At the DFT-r2SCAN level, ordered Ta$_{1.5}$Nb$_{0.5}$Si in Fmm2 shows a volume of 16.1 Å³ per atom. At the vdW-DF-cx level, Pb$_{3}$O$_{2}$(OH)$_{2}$·H$_{2}$O in P4$_{2}$/nmc shows a formation energy from the elements of -1.07 eV per atom. According to DFT-HSE06, As$_{2}$K$_{2}$Pd in Cmcm has a calculated lowest direct bandgap of 1.60 eV and a calculated E$_{g}$ (with SOC) of 1.53 eV. According to r2SCAN+rVV10, $\mathrm{H_{i}}$ in ordered InAs$_{0.25}$P$_{0.75}$ in P-43m (remark: may include the filling of a band) has an E$_{bind}$ (single H interstitial) of -1.59 eV.